[HSEsol] cubic CdO2 (Pa-3): calculated least direct gap = 3.08 eV, calculated band gap with spin-orbit coupling = 3.04 eV, density = 6.60 g/cm³, energy above competing phases = 163 meV/atom
[r2SCAN with independent particles and HSE06's gap, at long wavelengths] InKO2 (R-3m): long-wave birefringence by independent particles = 0.069, long-wave refractive index by independent particles = 1.86